[optB88-vdW] orthorhombic LaRu2GeN (Cmcm, no. 63), neutral Ru monovacancy, 30-site supercell, all Δμ = 0 relative to the elemental phases (remark: doubtful: it includes the strain energy of another functional's geometry): formation energy = 1.03 eV
[HSE06] Mn2RuZnN (P4/mmm), neutral Ru vacancy, 40-atom cell, from the pure elements (remark: doubtful: it includes the strain energy of another functional's geometry): formation energy = 0.12 eV
[vdW-DF-C09] tetragonal CaIn2Bi (P4/mmm, no. 123), neutral Ca antisite on the Bi site, 32-site supercell, all Δμ = 0 relative to the elemental phases (remark: doubtful: it includes the strain energy of another functional's geometry): formation energy = 0.30 eV
[r2SCAN+rVV10] trigonal Ni3Au2CuSn6 (P-31m, no. 162), neutral Ni antisite on the Au site, 36-site supercell, all Δμ = 0 relative to the elemental phases: formation energy = 0.01 eV
[BEEF-vdW] tetragonal Ba3Cu2Fe2O5Se2 (I4/mmm, no. 139), neutral Se monovacancy, 28-site supercell, all Δμ = 0 relative to the elemental phases (remark: not the ground state; doubtful: it includes the strain energy of another functional's geometry): formation energy = 2.17 eV
[PBEsol+D3(BJ)] tetragonal SrLa2Ag (P4mm, no. 99), neutral La monovacancy (next to 4 Ag, 8 La and 1 Sr), 32-site supercell, all Δμ = 0 relative to the elemental phases (remark: doubtful: it includes the strain energy of another functional's geometry): formation energy = 1.93 eV
[rVV10] monoclinic manganese disulfide (MnS2) (Pm, no. 6), neutral S monovacancy (site 2 of 4), Mn-rich environment, 24 atoms per supercell (remark: doubtful: a label or description may not fit the structure that was computed): formation energy = 0.24 eV
[r2SCAN] tetragonal Rh2Ni2AsP (P4mm, no. 99), neutral As monovacancy, 24-site supercell, all Δμ = 0 relative to the elemental phases (remark: doubtful: it includes the strain energy of another functional's geometry): formation energy = 3.21 eV